DFT results

| Compound | Space group | System | Functional | Remark | Result |
|---|---|---|---|---|---|
| CoCa<sub>3</sub>O<sub>6</sub> | Fm-3m | - | MACE-MPA-0 (machine-learned potential) | without LO-TO splitting | highest zone-center phonon frequency 750 cm⁻¹ |
| Mo5WRu4 | P4/mmm | - | DFT-PBEsol | - | formation energy 0.25 eV per atom |
| InCl | Fm-3m | - | DFT (LDA) | - | calculated smallest direct gap 1.423 eV |
| Y<sub>2</sub>HoO<sub>4</sub>I | P4/mmm | lattice parameters set to HoBi<sub>2</sub>O<sub>4</sub>I values | mBEEF | - | largest spin moment on one atom 3.834 μB |
| C3H6Cl6Si3 | P-1 | at 1 GPa | rVV10 | without LO-TO splitting | highest zone-center phonon frequency 3036 cm⁻¹ |
| Ba4AgAu2Bi | R-3m | - | DFT (r2SCAN) | - | density of states within about 0.4 eV of the Fermi level 0.552 states/eV per atom |
| ZnCo<sub>2</sub>Lu<sub>3</sub> | P4/mmm | - | DFT-PBEsol | - | volume 17.7 Å³ per atom |
| CoRb<sub>2</sub>F<sub>4</sub> | I4/mmm | - | r²SCAN-L | - | calculated band gap 0.00 eV |
| Al<sub>6</sub>RhIrW<sub>4</sub> | P-3m1 | - | PET-OMat-S (machine-learned potential) | - | volume 14.7 Å³ per atom |
| SbBr<sub>3</sub> | P-31m | - | r²SCAN+rVV10 | - | elastic constant C33 19.00 GPa; elastic constant C44 4.24 GPa; Poisson's ratio (Hill average) 0.281 |
| Mg2Ge2Sb3P | C2 | - | HISS+SOC | - | calculated band gap 1.30 eV |
| Al<sub>2</sub>In<sub>4</sub>NAs<sub>5</sub> | P3m1 | (0001) biaxial strain, ε = -3% | N12 | - | energy relative to the unstrained cell 19.21 meV/atom; mean in-plane stress, positive in tension -4.291 GPa |
| Al<sub>3</sub>In<sub>4</sub>N<sub>2</sub>Sb<sub>5</sub> | R3m | - | MS0 | doubtful: it includes the strain energy of another functional's geometry | formation energy 0.11 eV per atom |
| InZn<sub>2</sub>Sb<sub>2</sub> | I4/mmm | (110) biaxial strain, ε = +1.2% | HSE12s | - | density of states within about 0.2 eV of the Fermi level 0.290 states/eV per atom; energy relative to the unstrained cell 1.261 meV/atom; mean in-plane stress, positive in tension 0.619 GPa |
| Ce<sub>2</sub>O<sub>2</sub>Cl<sub>5</sub> | Cmmm | (010) biaxial strain, ε = -0.75% | SevenNet-l3i5 (machine-learned potential) | - | energy relative to the unstrained cell 1.084 meV/atom; mean in-plane stress, positive in tension -0.786 GPa |
| Al<sub>5</sub>Mo | R32 | - | DFT (r2SCAN) | - | density of states within about 0.2 eV of the Fermi level 0.257 states/eV per atom |
| AlGa<sub>4</sub>P<sub>3</sub>Sb<sub>2</sub> | Imm2 | - | DFT (LDA) | doubtful | mean electron effective mass 0.10 electron masses |
| CdZnHgMgS<sub>4</sub> | Cm | - | BEEF-vdW | - | calculated smallest direct gap 1.059 eV |
| Pd<sub>2</sub>Rh<sub>2</sub>Co | I4/mmm | lattice parameters set to CoPt<sub>2</sub>Pd<sub>2</sub> values | optPBE-vdW | - | density of states within about 0.2 eV of the Fermi level 1.727 states/eV per atom; spin polarisation near the Fermi level 2.73 %; largest spin moment on one atom 1.926 μB |
| MgV2P2O10 | C2/m | - | HSE12s | - | largest spin moment on one atom 1.070 μB |
| SnPdCa | P2<sub>1</sub>/c | - | DFT-PBEsol | - | bulk modulus 54 GPa |
| RbCsO<sub>2</sub> | C2/c | - | hybrid DFT (HSE06) | - | volume 24.6 Å³ per atom |
| AlGa<sub>2</sub>B<sub>2</sub>Sb<sub>5</sub> | R3m | - | PET-MAD-S 1.6 (machine-learned potential) | - | shear modulus (Hill average) 39.43 GPa; Young's modulus (Hill average) 97.95 GPa; elastic constant C11 115.0 GPa; elastic constant C12 33.25 GPa; elastic constant C13 32.69 GPa; elastic constant C33 145.8 GPa |
| W<sub>4</sub>Nb<sub>2</sub>TaNi | C2/m | (001) biaxial strain, ε = -1% | DFT-PBEsol | - | volume 15.6 Å³ per atom |